Relaxed structures from a DFT study of interstitial Li at the 30° Shockley partial in Si (Fd-3m)

They can include metastable forms and reference structures, such as a clean host or a free molecule. Learned potentials proposed many of the starting structures, and made any amorphous part.

The defect in the dipole's cell (LiSi576, charge +1), relaxed in r2SCAN:
577
Lattice="20.5541 -18.8822 0.9265 19.5229 18.8822 -0.7957 0 0 15.3992" pbc="T T T"
Si 11.994 9.027 -0.32
Si 27.567 9.826 -0.265
Si 16.5 5.887 -0.152
Si 25.381 6.673 -0.177
Si 25.363 9.021 -0.185
Si 14.234 9.806 -0.203
Si 14.263 12.174 -0.181
Si 16.551 3.531 -0.086
Si 23.224 3.532 -0.073
Si 23.172 5.884 -0.126
Si 18.726 6.666 -0.124
Si 18.708 9.023 -0.139
Si 20.931 9.806 -0.135
Si 20.941 12.162 -0.105
Si 16.504 12.949 -0.115
Si 23.16 12.949 -0.132
Si 23.194 15.305 -0.065
Si 21.017 2.74 -0.048
Si 16.563 15.308 -0.04
Si 18.804 16.106 -0.016
Si 12.379 -0.411 0.14
Si 18.913 -0.399 0.08
Si 14.551 0.389 0.067
Si 21.117 0.387 0.06
Si 12.422 -2.778 0.265
Si 25.75 -2.75 0.257
Si 28.085 -6.661 0.4
Si 10.289 -6.034 0.435
Si 10.284 -3.726 0.436
Si 30.328 -5.855 0.495
Si 30.325 -3.46 0.451
Si 8.049 -6.725 0.555
Si 5.878 -2.773 0.671
Si 32.619 -2.732 0.832
Si 5.952 -0.392 0.849
Si 3.787 0.409 0.941
Si 39.552 -0.408 1.068
Si 37.362 0.401 1.121
Si 4.065 2.764 1.163
Si 6.333 3.529 1.243
Si 32.887 -0.377 1.322
Si 6.377 5.894 1.318
Si 33.12 3.614 1.435
Si 33.136 5.953 1.481
Si 8.626 6.646 1.517
Si 28.7 6.72 1.609
Si 28.689 9.058 1.631
Si 10.876 9.837 1.576
Si 9.186 -0.624 1.717
Si 10.95 2.693 1.679
Si 30.912 2.882 1.652
Si 13.137 5.878 1.679
Si 26.505 5.899 1.735
Si 15.359 9.028 1.736
Si 24.254 9.8 1.75
Si 13.174 3.515 1.76
Si 26.544 3.546 1.785
Si 19.843 5.881 1.81
Si 15.368 6.666 1.757
Si 22.059 6.664 1.8
Si 22.039 9.017 1.787
Si 17.591 9.807 1.783
Si 24.255 12.149 1.775
Si 17.61 12.167 1.813
Si 19.838 12.952 1.829
Si 28.835 -0.376 1.946
Si 24.474 0.393 1.94
Si 17.679 2.743 1.861
Si 24.347 2.746 1.85
Si 19.896 3.526 1.866
Si 19.889 15.309 1.902
Si 22.114 16.107 1.884
Si 15.596 -0.4 2.041
Si 22.27 -0.402 1.975
Si 11.246 0.367 2.036
Si 17.802 0.391 2.002
Si 17.966 -16.113 2.096
Si 20.193 -15.318 2.079
Si 20.176 -3.536 2.112
Si 15.725 -2.754 2.127
Si 22.393 -2.754 2.118
Si 20.241 -12.961 2.151
Si 15.825 -12.155 2.205
Si 22.471 -12.179 2.167
Si 15.823 -9.806 2.23
Si 22.487 -9.819 2.196
Si 18.039 -9.025 2.192
Si 24.72 -9.042 2.243
Si 18.015 -6.673 2.179
Si 24.708 -6.68 2.221
Si 13.571 -5.905 2.243
Si 20.233 -5.891 2.169
Si 13.527 -3.552 2.192
Si 26.897 -3.53 2.219
Si 11.388 -9.063 2.349
Si 26.94 -5.893 2.3
Si 9.17 -2.884 2.328
Si 29.123 -2.708 2.306
Si 30.911 0.626 2.284
Si 29.201 -9.853 2.401
Si 11.376 -6.725 2.371
Si 31.453 -6.661 2.463
Si 6.943 -5.956 2.5
Si 6.961 -3.618 2.546
Si 33.702 -5.91 2.66
Si 7.256 0.365 2.698
Si 33.753 -3.545 2.754
Si 36.019 -2.774 2.819
Si 2.716 -0.407 2.86
Si 0.526 0.4 2.913
Si 36.302 -0.421 3.043
Si 34.149 0.402 3.18
Si 7.477 2.706 3.151
Si 34.204 2.783 3.315
Si 32.029 6.72 3.425
Si 9.748 3.432 3.536
Si 29.791 3.721 3.544
Si 9.753 5.824 3.476
Si 29.79 6.029 3.543
Si 11.994 9.029 3.531
Si 11.988 6.648 3.576
Si 14.232 9.812 3.648
Si 27.582 9.811 3.585
Si 14.318 2.735 3.727
Si 27.652 2.777 3.711
Si 16.495 5.883 3.699
Si 23.182 5.883 3.721
Si 18.721 6.665 3.726
Si 25.392 6.675 3.669
Si 18.707 9.022 3.71
Si 25.369 9.025 3.663
Si 20.931 9.807 3.715
Si 14.256 12.181 3.675
Si 20.946 12.164 3.742
Si 16.498 12.952 3.74
Si 23.168 12.951 3.716
Si 27.695 0.412 3.841
Si 21.026 2.742 3.799
Si 16.543 3.525 3.766
Si 23.233 3.53 3.774
Si 16.551 15.311 3.821
Si 23.216 15.309 3.78
Si 18.79 16.106 3.84
Si 18.955 -0.396 3.918
Si 25.525 -0.4 3.908
Si 14.439 0.386 3.948
Si 21.16 0.389 3.897
Si 21.276 -16.115 3.997
Si 16.891 -15.309 4.047
Si 23.519 -15.322 4.021
Si 19.056 -2.75 4.027
Si 12.226 -0.429 4.046
Si 16.92 -12.953 4.112
Si 23.576 -12.963 4.095
Si 19.14 -12.17 4.085
Si 19.146 -9.814 4.114
Si 21.37 -9.033 4.118
Si 21.35 -6.677 4.102
Si 16.903 -5.891 4.105
Si 23.576 -5.899 4.13
Si 16.848 -3.539 4.052
Si 23.523 -3.543 4.064
Si 12.416 -2.775 4.123
Si 25.743 -2.747 4.106
Si 25.818 -12.189 4.16
Si 12.51 -9.831 4.245
Si 25.843 -9.822 4.182
Si 14.715 -9.027 4.165
Si 14.693 -6.678 4.156
Si 28.084 -9.043 4.298
Si 28.091 -6.663 4.251
Si 10.245 -5.914 4.293
Si 30.33 -5.845 4.348
Si 10.225 -3.553 4.3
Si 30.346 -3.457 4.291
Si 8.046 -6.725 4.407
Si 5.918 -2.792 4.513
Si 6.131 -0.43 4.636
Si 32.628 -2.737 4.667
Si 3.923 0.391 4.745
Si 30.939 0.609 4.742
Si 32.985 -0.41 5.049
Si 39.496 -0.409 4.96
Si 37.305 0.398 5.029
Si 4.083 2.755 5.002
Si 6.346 3.518 5.076
Si 6.385 5.887 5.159
Si 33.133 3.62 5.261
Si 33.141 5.957 5.327
Si 30.934 2.869 5.374
Si 8.631 6.644 5.362
Si 10.875 9.839 5.428
Si 10.922 2.68 5.544
Si 13.127 5.868 5.532
Si 28.697 6.723 5.507
Si 28.689 9.06 5.505
Si 13.158 3.5 5.615
Si 26.539 3.55 5.637
Si 26.5 5.902 5.592
Si 15.361 6.66 5.607
Si 22.061 6.664 5.645
Si 15.357 9.023 5.584
Si 22.038 9.016 5.635
Si 17.59 9.803 5.632
Si 24.253 9.798 5.598
Si 24.251 12.146 5.629
Si 28.984 -0.364 5.689
Si 17.684 2.744 5.707
Si 24.343 2.746 5.708
Si 19.899 3.527 5.713
Si 19.845 5.881 5.656
Si 17.613 12.163 5.659
Si 19.842 12.951 5.676
Si 19.896 15.308 5.744
Si 22.124 16.107 5.724
Si 15.632 -0.401 5.845
Si 17.827 0.392 5.823
Si 24.443 0.393 5.829
Si 20.185 -15.317 5.937
Si 22.247 -0.403 5.852
Si 17.957 -16.114 5.958
Si 20.237 -12.96 6.004
Si 22.467 -12.174 6.02
Si 22.487 -9.815 6.047
Si 18.04 -9.024 6.044
Si 18.014 -6.672 6.033
Si 20.231 -5.891 6.021
Si 13.534 -3.555 6.04
Si 20.174 -3.537 5.964
Si 15.731 -2.754 5.969
Si 22.39 -2.755 5.97
Si 11.089 0.348 5.987
Si 15.829 -12.152 6.051
Si 15.824 -9.804 6.08
Si 24.721 -9.036 6.094
Si 24.714 -6.673 6.07
Si 13.576 -5.908 6.085
Si 26.948 -5.883 6.145
Si 26.915 -3.515 6.063
Si 29.151 -2.695 6.134
Si 29.202 -9.855 6.249
Si 11.389 -9.066 6.174
Si 11.379 -6.729 6.172
Si 31.447 -6.66 6.315
Si 9.144 -2.874 6.306
Si 6.937 -5.959 6.354
Si 6.943 -3.622 6.425
Si 33.692 -5.903 6.52
Si 33.736 -3.535 6.607
Si 35.996 -2.766 6.679
Si 2.778 -0.406 6.658
Si 0.585 0.399 6.725
Si 7.09 0.394 6.651
Si 36.156 -0.403 6.938
Si 9.141 -0.621 6.961
Si 7.448 2.723 7.021
Si 33.951 0.424 7.056
Si 34.162 2.786 7.169
Si 9.746 5.829 7.33
Si 32.031 6.72 7.274
Si 9.732 3.441 7.392
Si 29.849 3.547 7.38
Si 29.833 5.909 7.386
Si 11.984 6.647 7.427
Si 11.994 9.027 7.379
Si 27.567 9.826 7.434
Si 16.5 5.887 7.547
Si 25.381 6.673 7.521
Si 25.363 9.022 7.514
Si 14.233 9.807 7.497
Si 14.261 12.174 7.518
Si 27.842 0.423 7.622
Si 14.331 2.736 7.573
Si 27.659 2.769 7.553
Si 16.551 3.531 7.613
Si 23.224 3.532 7.624
Si 23.172 5.884 7.573
Si 18.726 6.666 7.575
Si 18.708 9.023 7.561
Si 20.931 9.806 7.565
Si 20.941 12.162 7.594
Si 23.16 12.949 7.568
Si 16.503 12.951 7.584
Si 23.194 15.305 7.634
Si 25.632 -0.398 7.727
Si 21.017 2.74 7.651
Si 16.562 15.31 7.659
Si 18.803 16.106 7.684
Si 21.29 -16.116 7.841
Si 12.38 -0.411 7.839
Si 18.914 -0.399 7.779
Si 14.552 0.389 7.766
Si 21.118 0.387 7.757
Si 16.864 -15.315 7.901
Si 23.531 -15.324 7.862
Si 23.582 -12.965 7.939
Si 19.133 -12.173 7.937
Si 16.84 -3.537 7.904
Si 23.529 -3.538 7.911
Si 19.048 -2.751 7.877
Si 25.755 -2.748 7.949
Si 16.91 -12.957 7.964
Si 25.824 -12.195 8.004
Si 19.146 -9.816 7.964
Si 25.845 -9.826 8.029
Si 14.708 -9.031 8.015
Si 21.37 -9.033 7.968
Si 14.683 -6.682 8.008
Si 21.354 -6.676 7.951
Si 16.894 -5.891 7.956
Si 23.58 -5.895 7.979
Si 12.423 -2.778 7.965
Si 12.494 -9.816 8.095
Si 28.083 -9.044 8.146
Si 28.088 -6.663 8.1
Si 10.289 -6.034 8.135
Si 10.284 -3.726 8.136
Si 30.33 -3.449 8.14
Si 30.323 -5.84 8.2
Si 8.049 -6.725 8.255
Si 5.878 -2.773 8.371
Si 32.599 -2.721 8.529
Si 5.952 -0.393 8.549
Si 3.788 0.409 8.642
Si 39.55 -0.409 8.77
Si 37.359 0.398 8.824
Si 4.065 2.763 8.863
Si 6.333 3.529 8.943
Si 32.822 -0.382 8.988
Si 6.377 5.893 9.018
Si 33.117 3.612 9.134
Si 33.135 5.951 9.18
Si 8.626 6.646 9.216
Si 28.7 6.72 9.307
Si 28.689 9.058 9.33
Si 10.876 9.837 9.276
Si 9.186 -0.625 9.416
Si 10.95 2.693 9.379
Si 30.909 2.878 9.352
Si 13.137 5.878 9.378
Si 26.504 5.903 9.434
Si 15.359 9.028 9.435
Si 24.254 9.8 9.449
Si 24.346 2.746 9.549
Si 13.174 3.515 9.46
Si 26.542 3.55 9.479
Si 19.843 5.88 9.509
Si 15.368 6.666 9.457
Si 22.06 6.664 9.499
Si 22.039 9.017 9.486
Si 17.591 9.807 9.482
Si 24.255 12.148 9.475
Si 17.61 12.166 9.511
Si 19.839 12.952 9.528
Si 28.831 -0.385 9.624
Si 24.471 0.393 9.631
Si 17.679 2.743 9.561
Si 19.896 3.526 9.565
Si 19.889 15.309 9.6
Si 22.114 16.106 9.583
Si 15.597 -0.4 9.74
Si 22.268 -0.402 9.673
Si 11.246 0.367 9.736
Si 17.802 0.391 9.702
Si 17.965 -16.115 9.797
Si 20.191 -15.319 9.779
Si 20.176 -3.537 9.811
Si 15.726 -2.754 9.827
Si 22.393 -2.754 9.815
Si 20.24 -12.962 9.85
Si 15.824 -12.155 9.905
Si 22.47 -12.179 9.867
Si 15.822 -9.806 9.929
Si 22.486 -9.82 9.895
Si 18.039 -9.025 9.892
Si 24.719 -9.043 9.942
Si 18.015 -6.673 9.879
Si 24.707 -6.681 9.92
Si 13.571 -5.905 9.942
Si 20.233 -5.891 9.868
Si 13.527 -3.552 9.891
Si 26.899 -3.532 9.915
Si 30.886 0.612 9.943
Si 11.388 -9.063 10.049
Si 26.938 -5.894 9.997
Si 9.17 -2.884 10.027
Si 29.122 -2.71 9.993
Si 29.201 -9.854 10.1
Si 11.376 -6.725 10.071
Si 31.452 -6.662 10.157
Si 6.943 -5.956 10.199
Si 6.961 -3.618 10.246
Si 33.7 -5.909 10.36
Si 33.748 -3.545 10.433
Si 7.256 0.365 10.397
Si 36.015 -2.775 10.517
Si 2.717 -0.407 10.56
Si 0.526 0.399 10.613
Si 36.286 -0.421 10.743
Si 34.122 0.388 10.836
Si 7.478 2.705 10.85
Si 34.2 2.769 11.01
Si 32.029 6.72 11.124
Si 9.748 3.432 11.235
Si 29.791 3.724 11.24
Si 9.753 5.823 11.175
Si 29.789 6.032 11.243
Si 11.994 9.027 11.229
Si 11.989 6.646 11.276
Si 14.233 9.81 11.348
Si 27.582 9.811 11.284
Si 14.318 2.735 11.427
Si 27.649 2.789 11.407
Si 16.495 5.883 11.398
Si 23.182 5.883 11.421
Si 18.721 6.664 11.426
Si 25.392 6.676 11.369
Si 18.708 9.022 11.409
Si 25.369 9.026 11.363
Si 20.931 9.807 11.414
Si 14.257 12.179 11.371
Si 20.947 12.164 11.442
Si 16.499 12.951 11.439
Si 23.169 12.951 11.416
Si 27.668 0.423 11.487
Si 21.025 2.742 11.499
Si 16.544 3.525 11.465
Si 23.232 3.53 11.473
Si 16.552 15.31 11.515
Si 23.216 15.308 11.479
Si 18.791 16.105 11.539
Si 18.956 -0.396 11.618
Si 25.509 -0.402 11.606
Si 14.439 0.386 11.647
Si 21.16 0.389 11.597
Si 21.277 -16.116 11.696
Si 16.886 -15.313 11.746
Si 23.519 -15.322 11.721
Si 19.056 -2.75 11.726
Si 12.226 -0.429 11.746
Si 16.918 -12.956 11.811
Si 23.576 -12.963 11.795
Si 19.138 -12.172 11.784
Si 19.145 -9.815 11.813
Si 21.369 -9.034 11.817
Si 21.348 -6.678 11.802
Si 16.903 -5.891 11.804
Si 23.574 -5.9 11.829
Si 16.848 -3.539 11.751
Si 23.52 -3.544 11.763
Si 12.416 -2.774 11.822
Si 25.74 -2.748 11.799
Si 25.818 -12.189 11.86
Si 12.51 -9.831 11.944
Si 25.843 -9.822 11.881
Si 14.714 -9.027 11.864
Si 14.693 -6.678 11.855
Si 28.09 -6.664 11.947
Si 28.083 -9.044 11.997
Si 10.245 -5.914 11.992
Si 30.329 -5.848 12.043
Si 10.225 -3.553 11.999
Si 30.347 -3.459 11.977
Si 8.046 -6.725 12.107
Si 5.919 -2.792 12.213
Si 6.132 -0.43 12.336
Si 32.63 -2.742 12.357
Si 3.924 0.391 12.445
Si 30.916 0.62 12.404
Si 32.973 -0.407 12.733
Si 39.494 -0.409 12.658
Si 37.302 0.398 12.721
Si 4.084 2.755 12.702
Si 6.347 3.518 12.776
Si 6.385 5.887 12.859
Si 33.132 3.614 12.954
Si 33.14 5.953 13.025
Si 30.928 2.871 13.073
Si 8.631 6.644 13.062
Si 10.876 9.836 13.126
Si 10.922 2.68 13.244
Si 13.127 5.868 13.232
Si 28.697 6.724 13.206
Si 28.689 9.061 13.205
Si 28.921 -0.361 13.342
Si 13.158 3.5 13.315
Si 26.536 3.551 13.336
Si 26.499 5.904 13.293
Si 15.361 6.659 13.307
Si 22.061 6.664 13.345
Si 15.357 9.022 13.283
Si 22.038 9.016 13.335
Si 17.591 9.803 13.331
Si 24.253 9.798 13.299
Si 24.25 12.146 13.329
Si 17.684 2.744 13.407
Si 24.341 2.747 13.408
Si 19.899 3.527 13.413
Si 19.845 5.881 13.356
Si 17.614 12.162 13.358
Si 19.843 12.951 13.375
Si 19.896 15.308 13.443
Si 22.124 16.107 13.423
Si 15.632 -0.401 13.545
Si 17.828 0.392 13.523
Si 24.44 0.394 13.531
Si 20.185 -15.318 13.636
Si 22.244 -0.403 13.554
Si 17.957 -16.115 13.655
Si 20.236 -12.96 13.703
Si 15.827 -12.154 13.749
Si 22.467 -12.174 13.719
Si 22.486 -9.815 13.746
Si 18.039 -9.025 13.743
Si 18.013 -6.673 13.732
Si 20.23 -5.892 13.721
Si 13.534 -3.555 13.74
Si 20.173 -3.538 13.664
Si 15.731 -2.754 13.669
Si 22.389 -2.755 13.669
Si 11.089 0.348 13.686
Si 15.823 -9.805 13.779
Si 24.721 -9.036 13.793
Si 24.711 -6.673 13.769
Si 13.576 -5.907 13.785
Si 26.947 -5.886 13.842
Si 26.896 -3.518 13.765
Si 29.136 -2.706 13.814
Si 29.202 -9.855 13.948
Si 11.389 -9.066 13.874
Si 11.379 -6.729 13.872
Si 31.451 -6.663 14.006
Si 9.143 -2.874 14.005
Si 6.937 -5.959 14.054
Si 6.943 -3.622 14.125
Si 33.696 -5.907 14.217
Si 33.741 -3.539 14.296
Si 36.001 -2.77 14.376
Si 2.778 -0.406 14.357
Si 0.586 0.399 14.422
Si 7.09 0.394 14.351
Si 36.164 -0.408 14.632
Si 9.141 -0.621 14.661
Si 33.96 0.426 14.744
Si 7.448 2.723 14.72
Si 34.161 2.789 14.867
Si 9.746 5.829 15.03
Si 32.032 6.719 14.973
Li 30.82 -0.653 15.116
Si 9.732 3.441 15.091
Si 29.849 3.549 15.08
Si 29.832 5.911 15.087
Si 11.984 6.647 15.127
Si 27.833 0.423 15.328
Si 14.331 2.736 15.273
Si 27.659 2.772 15.253
Si 25.623 -0.403 15.432
Si 21.291 -16.115 15.539
Si 16.866 -15.315 15.599
Si 23.531 -15.324 15.561
Si 23.582 -12.964 15.638
Si 19.133 -12.173 15.636
Si 16.84 -3.537 15.603
Si 23.524 -3.539 15.612
Si 19.048 -2.751 15.578
Si 16.91 -12.957 15.663
Si 25.825 -12.194 15.704
Si 19.145 -9.816 15.663
Si 25.845 -9.825 15.728
Si 14.708 -9.032 15.715
Si 21.37 -9.033 15.668
Si 14.682 -6.682 15.708
Si 21.353 -6.676 15.651
Si 16.893 -5.891 15.656
Si 23.58 -5.897 15.679
Si 12.494 -9.816 15.795
Si 28.085 -9.044 15.846
